Simulation summary

| Formula | Symmetry | Case | Method | Remark | Result | measured |
|---|---|---|---|---|---|---|
| TeP$_2$O$_6$F$_2$ | P$\bar{3}$ | -1% isotropic strain within the (0001) plane | r2SCAN+D3(BJ) | - | min. optical phonon freq. at Γ (imag. as negative) -47.25 1/cm | - |
| VIrSb | F-43m | at 2.5 GPa | r2SCAN+rVV10 | - | electronic density of states near the Fermi level (within about 0.2 eV) 0.609 states/eV per atom; Fermi velocity averaged over the Fermi surface 2.384 10⁵ m/s; spin polarization P close to the Fermi level 100 %; maximum local spin moment 1.177 μ_B | - |
| HfPt6Ga | P4/mmm | - | HSE03 | - | calculated energy band gap 0.0 eV | - |
| In2GaTe3 | P-3m1 | - | optB86b-vdW | doubtful: it includes the strain energy of another functional's geometry | ΔH$_f$ -0.3 eV atom⁻¹ | - |
| InGaP$_2$ | R3m | - | PET-OMAD-S (machine-learned potential) | - | κ$_l$,avg (300 K) 26.72 W/(m·K); lattice thermal conductivity perpendicular to the c axis at room temperature 29.18 W/(m·K); κ$_L$ along the c axis at room temperature 21.79 W/(m·K); isotropic average of the lattice thermal conductivity tensor at room temperature in the absence of isotopic disorder 27.30 W/(m·K) | - |
| Ba$_2$LuO$_3$Br | P4/nmm | - | r2SCAN | - | D$_{calc}$ 6.611 g/cm³; average nearest-neighbor distance ⟨d$_{NN}$⟩ 2.443 Å; length of lattice vector a 4.352 Å; c lattice constant 15.32 Å; avg. NN distance at the Lu site (5 neighbors) 2.176 Å | - |
| Rb$_2$YScSe$_2$S$_2$ | P2/m | - | PBEsol | - | polycrystalline longitudinal sound velocity 4.438 km/s; transverse sound velocity v$_t$ of the polycrystalline aggregate 2.585 km/s; Debye characteristic temperature from elastic data 286.1 K | - |
| SnCoGe | F$\bar{4}$3m | - | LDA | - | min. optical phonon freq. at Γ (imag. as negative) 160.3 1/cm | - |
| SrRhCoAs$_2$ | I$\bar{4}$m2 | - | SOGGA | - | electronic density of states near the Fermi level (within about 0.4 eV) 0.750 states/eV per atom | - |
| LaBiScAlO$_6$ | R3 | - | HSE06 | - | electron effective mass 0.45 m0 | - |
| MgCdSSe | Pmc21 | - | PBEsol | - | min. optical phonon freq. at Γ (imag. as negative) 40.34 1/cm; average high-frequency dielectric constant 5.449; mean long-wavelength refractive index 2.334 | - |
| Co$_2$NiAl$_3$ | C2/m | - | BEEF-vdW | - | Debye characteristic temperature from elastic data 552.6 K | - |
| In$_5$As$_3$Sb$_2$ | R3m | - | LDA | doubtful: it includes the strain energy of another functional's geometry | ΔH$_f$ -0.1 eV atom⁻¹ | - |
| PtSi | Pm$\bar{3}$m | keeping the RuSi lattice | LDA | without LO-TO splitting | maximum zone-center phonon frequency (no LO-TO splitting) 238 1/cm | - |
| Ca$_2$SnS$_3$ | Immm | - | r2SCAN | - | max. Γ phonon freq. (computed cell) 250.1 1/cm | - |
| rock-salt HfC | - | - | r2SCAN | - | K$_0$ 253 GPa | bulk modulus = 241 GPa (298 K) |